Calculated properties

- C14H22Cd2N6O12 (P-1): r2SCAN+rVV10 shear modulus 8.3 GPa, Young's modulus of elasticity 22.0 GPa, ν 0.33, calculated density 2.21 g/cc, B 19.8 GPa, universal elastic anisotropy index 2.3
- SrLa3Au4 (P4/mmm): DFT-r2SCAN average interband dielectric loss factor ε″ over the 800–2500 nm band 24
- Y2Al3Sn (Pmm2): DFT-r2SCAN computed E_g^SOC 0.00 eV
- LaCuSnS3 (Pnma), tin-119 Mössbauer spectra: DFT-r2SCAN isomer shift (IS) at the Sn site relative to CaSnO3 or SnO2 3.92 mm/s, QS(Sn) 0.44 mm/s, EFG tensor eigenvalue V_zz for Sn -5.29 ×10²¹ V/m², asymmetry parameter η of the Sn EFG tensor 0.05
- PdSb2O4 (P4/ncc): DFT-r2SCAN d_NN(Sb–O) 2.01 Å, d_NN(Pd–O) 2.03 Å
- Sc2Se (C2/m): DFT-r2SCAN free-carrier plasma frequency 2.38 eV, root-mean-square Fermi velocity 2.66 ×10⁵ m/s, figure of merit ρ_0λ 24.7 ×10⁻¹⁶ Ω m², lowest Drude plasma frequency 1.83 eV, ω_p,max 2.78 eV, resistivity–mean free path product along the best axis 16.1 ×10⁻¹⁶ Ω m²
- TiNb3C2P2 (P3m1): DFT-r2SCAN C11 381 GPa, C12 116 GPa, C13 156 GPa, C33 409 GPa, C44 198 GPa, C14 5.2 GPa
- HfNiCuZn (F-43m): DFT-r2SCAN ħω_p (intraband, unscreened) 4.76 eV, lowest plasmon excitation energy 14.34 eV, plasmonic quality factor −ε_1/ε_2 at 633 nm 0.12, percentage of solar radiation absorbed by an opaque slab 41 %, visible transmittance T_vis at a film thickness of 10 nm 36 %, average interband dielectric loss factor ε″ over the 800–2500 nm band 40
- C14H18N2O (P-1): r2SCAN+rVV10 shifted to the HSE06 gap n_∞ 1.78, ε_∞ 3.17, 589 nm refractive index 1.85, optical anisotropy Δn in the long-wavelength limit 0.477, optical anisotropy Δn (589 nm) 0.597, V-number 14
- TiNbAuGa (Pmmm): DFT-r2SCAN d_NN(Nb–Ga) 2.80 Å, d_NN(Ti–Au) 2.80 Å
- PaSe2S (P21/m): r2SCAN+rVV10 mean Bader basin volume V_Bader of Pa 18.9 Å³, mean Bader basin volume V_Bader of Se 27.9 Å³, mean Bader basin volume V_Bader of S 23.0 Å³
- TlMn3Br8 (R-3m): r2SCAN+U+rVV10 DOS at E_F with SOC 0.26 per eV per atom